PBE0-D3(BJ) run on the gas-phase reaction Sn(dmamp)2 → Sn(dmamp) + dmamp, dmamp: 1-dimethylamino-2-methyl-2-propoxo (remark: not checked against measurements) finished: reaction enthalpy for bond cleavage at 298 K = 359.8 kJ mol⁻¹, ΔS of reaction at T = 298 K and p = 1 bar = 229 J/(mol K)
ωB97M-V//PBE0-D3(BJ) run on the gas-phase reaction GeEt → Ge + Et finished: reaction enthalpy for bond cleavage at 298 K = 227.1 kJ mol⁻¹, ΔG (298 K, 1 bar) = 192 kJ mol⁻¹, ΔG (500 K, 1 bar) = 167 kJ mol⁻¹, ΔG (700 K, 1 bar) = 142 kJ mol⁻¹
r2SCAN-D4//PBE0-D3(BJ) run on gas-phase reaction TaF5(SMe2) → TaF5 + Me2S (remark: not checked against measurements) finished: reaction enthalpy for bond cleavage at 298 K = 95.1 kJ mol⁻¹
ωB97M(2)//PBE0-D3(BJ) run on gas-phase reaction Ca(acac)2 → Ca(acac) + acac, acac: acetylacetonato (remark: not checked against measurements) finished: reaction enthalpy for bond cleavage at 298 K = 507.4 kJ mol⁻¹
r2SCAN-D4//PBE0-D3(BJ) run on gas-phase reaction Ag(EtCp) → Ag + EtCp (remark: not checked against measurements) finished: reaction enthalpy for bond cleavage at 298 K = 136.0 kJ mol⁻¹
ωB97M(2)//PBE0-D3(BJ) run on the gas-phase reaction SePhCl → SeCl + Ph (remark: not checked against measurements) finished: reaction enthalpy for bond cleavage at 298 K = 313.9 kJ mol⁻¹
ωB97M(2)//PBE0-D3(BJ) run on gas-phase reaction SnH3F → SnH2F + H finished: reaction enthalpy for bond cleavage at 298 K = 316.4 kJ mol⁻¹
ωB97M(2)//PBE0-D3(BJ) run on gas-phase reaction V(NtBu)Et3 → V(NtBu)Et2 + Et finished: reaction enthalpy for bond cleavage at 298 K = 239.6 kJ mol⁻¹
CCSD(T)//PBE0-D3(BJ) run on gas-phase reaction ZnMe2(NHMe2) → ZnMe2 + HNMe2 (remark: not checked against measurements) finished: reaction enthalpy for bond cleavage at 298 K = 45.2 kJ mol⁻¹
r2SCAN-D4//PBE0-D3(BJ) run on the gas-phase reaction ScCl3(NCMe) → ScCl3 + MeCN, NCMe: acetonitrile (remark: not checked against measurements) finished: reaction enthalpy for bond cleavage at 298 K = 132.2 kJ mol⁻¹
CCSD(T)//PBE0-D3(BJ) run on gas-phase reaction Bi(NMe2)2 → Bi(NMe2) + NMe2 (remark: not checked against measurements; a ground state's spin is unsure) finished: reaction enthalpy for bond cleavage at 298 K = 139.2 kJ mol⁻¹
CCSD(T)//PBE0-D3(BJ) run on gas-phase reaction SnCl4(NCMe) → SnCl4 + MeCN, NCMe: acetonitrile (remark: not checked against measurements) finished: reaction enthalpy for bond cleavage at 298 K = 22.4 kJ mol⁻¹